First-principles data

harmonic transition-state theory on optB88-vdW//rev-vdW-DF2 gives the reaction SiCH3* + H* → CH4* + Si* on Ni-terminated δ-Ni2Si(100) (axes b < a < c) (remark: the same calculation in rev-vdW-DF2 missed its lab check on barriers) a 200 °C forward rate constant per site at unit coverages, log10(k/s⁻¹) of -8.7, a 300 °C forward rate constant per site at unit coverages, log10(k/s⁻¹) of -4.9 and a 400 °C forward rate constant per site at unit coverages, log10(k/s⁻¹) of -2.2.

DFT-PBEsol predicts that substitutional Ni on Si sites at the (112)[1-10] symmetric tilt grain boundary of C11b-MoSi2 (one solute per 0.82 nm² of boundary area) (remark: not checked against measurements; the solute relaxes over 1 Å off that site) has a lowest segregation energy, referenced to a substitutional site in bulk MoSi2 (negative values favour segregation) of -1.15 eV.